DFT results

| Crystal | Functional | Remark | Bond dissociation enthalpy at 298 K [kJ/mol] |
|---|---|---|---|
| gas-phase reaction AlMe2(NMe2) → AlMe(NMe2) + Me | r2SCAN-D4//PBE0-D3(BJ) | not checked against measurements | 322.0 |